Simulation summary

Formula  Case  Functional  Result  observed
hexagonal antiperovskite BiBa₃N  substitutional aluminum impurity at the bismuth site, dopant: Al, 16.7%  DFT-PBEsol  total spin moment m_s of the cell 1.999 μB; maximum local spin moment 0.164 μB  -
wurtzite gallium(III) arsenide(10-10)  13.8 Å film  DFT-r2SCAN  calculated E_g^dir 1.257 eV  bulk GaAs (F-43m): band gap 1.43 eV (bulk)